Simulation summary

AgC4Ca3O12 (C2, monoclinic) by DFT (r2SCAN) => energy of formation -2.0 eV/atom
Ca2N4NbZr (P2/m, monoclinic) by DFT (r2SCAN) => permittivity at 633 nm (ε1) 5.1, permittivity at 633 nm (ε2) 0.73
GdPd (Cmcm) by DFT (r2SCAN) => electrons per atom (filled shells, Gd 5d) 2.0, band centre from the Fermi level (filled shells, Gd 5d) -2.32 eV, electrons per atom (filled shells, Gd 4f) 7.0, band centre from the Fermi level (filled shells, Gd 4f) -5.58 eV, electrons per atom (filled shells, Pd 4d) 9.3, band centre from the Fermi level (filled shells, Pd 4d) -3.46 eV
Zn2MoO4(SeO3) (P21) by DFT (r2SCAN) => elastic constant (C44) 27.0 GPa, elastic constant (C55) 18.9 GPa, elastic constant (C66) 27.5 GPa, elastic constant (C15) 1.3 GPa, elastic constant (C25) 3.1 GPa, elastic constant (C35) 9.3 GPa
TaRuRhZn (F-43m) by DFT (r2SCAN) => states at the Fermi level per eV per atom of its element (Ta 5d) 0.063, states at the Fermi level per eV per atom of its element (Ru 4d) 0.14, states at the Fermi level per eV per atom of its element (Rh 4d) 0.11, states at the Fermi level per eV per atom of its element (Zn 3d) 0.002
AuCa5Pd2 (I4/mcm, tetragonal) by DFT (r2SCAN) => unscreened plasma energy of free electrons 2.81 eV, least unscreened plasma energy over polarisations 2.70 eV, lowest plasmon 9.81 eV, plasmonic quality −ε1/ε2 at 633 nm 0.72, sunlight absorbed by an opaque piece 38 %, daylight through a 10 nm film 43 %
Al5CuLa (P4/mmm, tetragonal) by DFT (r2SCAN) => electrons per atom (filled shells, La 5d) 3.0, band centre from the Fermi level (filled shells, La 5d) -2.69 eV, electrons per atom (filled shells, La 4f) 0.2, band centre from the Fermi level (filled shells, La 4f) -1.32 eV, electrons per atom (filled shells, Cu 3d) 9.7, band centre from the Fermi level (filled shells, Cu 3d) -4.36 eV
YNi2In5 (Immm) by DFT (r2SCAN) => nearest neighbours (Ni–In) 2.54 Å, nearest neighbours (Y–Ni) 3.31 Å
H2Pr2SSe (P-3m1, trigonal) by DFT (r2SCAN) => distance to the next valence band 0.21 eV
AuIn4Ni (P4/mmm, tetragonal) by DFT (r2SCAN) => mean Bader charge (Ni) -0.61 e, mean Bader charge (Au) -1.09 e, mean Bader charge (In) 0.43 e
AmBaHfO6Sr (P-1, triclinic) by DFT (r2SCAN) => field gradient Vzz (Ba) -4.17 ×10²¹ V/m², field gradient's asymmetry (Ba) 0.34, quadrupole coupling size (Ba) 23.8 MHz, highest NQR line (Ba) 12.1 MHz, field gradient Vzz (Sr) -7.02 ×10²¹ V/m², field gradient's asymmetry (Sr) 0.34
Al2CoPt (P4/mmm, tetragonal) by DFT (r2SCAN) => states at the Fermi level per eV per atom of its element (Co 3d) 0.27, states at the Fermi level per eV per atom of its element (Pt 5d) 0.29, states at the Fermi level per eV per atom of its element (Al 3p) 0.16
BrLaPd (P-3m1, trigonal) by r2SCAN+rVV10 => electron mass (in the ab plane) 4.5 m_e, electron mass (along c) 17 m_e
AlPd2Zr3 (P4/mmm, tetragonal) by DFT (r2SCAN) => electrons per atom (filled shells, Zr 4d) 3.1, band centre from the Fermi level (filled shells, Zr 4d) -1.98 eV, electrons per atom (filled shells, Pd 4d) 9.2, band centre from the Fermi level (filled shells, Pd 4d) -3.64 eV, electrons per atom (filled shells, Al 3p) 2.2, band centre from the Fermi level (filled shells, Al 3p) -2.61 eV
C4H6O7Sr (P2_1, monoclinic) by r2SCAN+rVV10 => bulk modulus 28 GPa
C30H28N4 (P-1, triclinic) by r2SCAN+rVV10 => electrons per atom (filled shells, C 2p) 2.9, band centre from the valence band top (filled shells, C 2p) -4.56 eV, electrons per atom (filled shells, H 1s) 0.7, band centre from the valence band top (filled shells, H 1s) -5.21 eV, electrons per atom (filled shells, N 2p) 3.6, band centre from the valence band top (filled shells, N 2p) -2.93 eV
AlFe6Ga2 (C2/m, monoclinic) by DFT (r2SCAN) => mean Bader basin volume (Fe) 13.0 Å³, mean Bader basin volume (Ga) 13.5 Å³, mean Bader basin volume (Al) 7.9 Å³
Al3IrPt2 (P4/mmm, tetragonal) by DFT (r2SCAN) => states at the Fermi level per eV per atom of its element (Ir 5d) 0.21, states at the Fermi level per eV per atom of its element (Pt 5d) 0.36, states at the Fermi level per eV per atom of its element (Al 3p) 0.20
AmO6Pa2 (P-3m1, trigonal) by DFT (r2SCAN) => states at Fermi level with spin-orbit coupling 0.82 per eV per atom
HfZrGe (P-62m) by DFT (r2SCAN) => nearest neighbours (Hf–Ge) 2.67 Å, nearest neighbours (Zr–Ge) 2.94 Å
barium tetraphosphate (P-1, triclinic) by DFT (r2SCAN) => elastic constant (C45) 4.2 GPa, elastic constant (C46) 6.7 GPa, elastic constant (C56) -0.4 GPa
Au2CuF8 (P2_1/c, monoclinic) by DFT (r2SCAN) => elastic constant (C44) 14.1 GPa, elastic constant (C55) 6.0 GPa, elastic constant (C66) 17.7 GPa, elastic constant (C15) 4.4 GPa, elastic constant (C25) 2.8 GPa, elastic constant (C35) 3.3 GPa
C16H16NO2Ru (P-1, triclinic) by r2SCAN+rVV10 shifted to the HSE06 gap => refractive index at long wavelengths 1.87, electronic permittivity 3.50, refractive index at 589 nm 1.93, birefringence at long wavelengths 0.135, birefringence at 589 nm 0.172, Abbe number 19
F7NiSr2 (P2_1/c, monoclinic) by r2SCAN+U => other spins edge below the valence band top 0.58 eV, other spins edge above the conduction band bottom 1.48 eV
ScV2Pt9 (P4/mmm) by r2SCAN+SOC => orbital moments (spins along c, V) 0.024 μB, orbital moments (spins along a, V) 0.015 μB
CuIn2Pd8 (C2/m, monoclinic) by DFT (r2SCAN) => mean interband ε2 from 800 to 2500 nm 42
Na5Fe3F14 (P21/c) by r2SCAN+U => nearest neighbours (Fe–F) 1.90 Å, nearest neighbours (Na–F) 2.23 Å
AgLaSe2 (P2_12_12_1, orthorhombic) by r2SCAN+rVV10 => distance to the next valence band 0.19 eV
Bi2InTi8 (C2/m, monoclinic) by DFT (r2SCAN) (remark: metallic, and in good metals electrons carry most of the heat) => bulk over shear modulus 2.09, longitudinal sound speed 4.72 km/s, transverse sound speed 2.55 km/s, mean sound speed 2.85 km/s, Debye temperature 318 K, minimum lattice thermal conductivity 0.77 W/(m K)
BiHInRb (R3m, rhombohedral) by r2SCAN+rVV10 => distance to the next valence band 0.00 eV
AuCa6Ir (P-31c, trigonal) by DFT (r2SCAN) => reflectance (450 nm) 51 %, reflectance (550 nm) 57 %, reflectance (633 nm) 63 %, reflectance (650 nm) 64 %
EuPdIn4 (Cmcm) by DFT (r2SCAN) => log moment slope with log volume 0.02, hydrostatic bulk modulus 60.4 GPa